Q: What does HISS give for the (1 1 0) Sc6S5 surface (C2/m) (film 10.3 angstroms in thickness)?
A: The density of states within about 0.2 eV of the Fermi level is 0.372 states/eV per atom.

Task: estimate the rMS-RPBEl result for the (0 0 1) TaSn surface (P2_13) (film 13.5 angstroms in thickness).
Answer: density of states within about 0.2 eV of the Fermi level 0.488 states/eV per atom